Calculations on the reaction GeH4(g) + H* → GeH3* + H2(g) (exchange with a surface group; the molecule's Ge atom gives one of its own H atoms to the leaving group, and takes the surface's) at a surface Si atom on hydrogen-terminated Si(001)-2×1 surface, in-plane strain −1.5% (positive = tensile) (2.29 nm² cell) with HSE06-D3(BJ)//r2SCAN+rVV10 (remark: not checked against measurements) yield an adsorption energy before reaction (negative if bound) of -0.28 eV, a reaction energy (from the separated reactants to the separated products) of -0.41 eV, a reaction energy (from the separated reactants to the adsorbed products, before desorption) of -0.46 eV and a desorption energy of the gaseous product of 0.05 eV. With r2SCAN+rVV10, we obtain for the etch step (*O)SiF3 + HF(g) → *OH + SiF4(g) (HF breaking the last Si-O back bond, with a neighbouring group of the surface as the proton's relay; once the site has reacted with 1 HF) on OH-terminated α-quartz SiO2(0001) (9.7 geminal silanols/nm²) (1.44 nm² cell) (remark: not checked against measurements) an adsorption energy before reaction (negative if bound) of -0.61 eV, a reaction energy (from the separated reactants to the separated products) of -0.22 eV, a reaction energy (from the separated reactants to the adsorbed products, before desorption) of -0.66 eV and a desorption energy of the gaseous product of 0.45 eV.